| Crystal | Symmetry | Case | Method | Result |
|---|---|---|---|---|
| monoclinic Ti3Nb2C5 (100) surface | C2/m | 17.8 Å film | hybrid DFT (HSE06) | calculated band gap 0.0 eV |
| orthorhombic CuV3 | Cmmm | - | optPBE-vdW | density of states within about 0.2 eV of the Fermi level 0.938 states/eV per atom; mean Fermi velocity 3.200 10⁵ m/s |
| tetragonal ordered Hf0.5Zr0.5O2 | I4_1/amd | - | PET-MAD-S 1.6 (machine-learned potential) | volume 11 Å³ per atom |
| Ni2CuAl4 | R-3m | (11-20) surface, 10.1 Å film | hybrid DFT (HSE06) | calculated band gap 0.0 eV |